First-principles data

| formula | symmetry | theory | net magnetic moment [μB per atom] |
|---|---|---|---|
| lanthanum silver oxysulfide | P4/nmm | HSE06 hybrid DFT | 0.00 |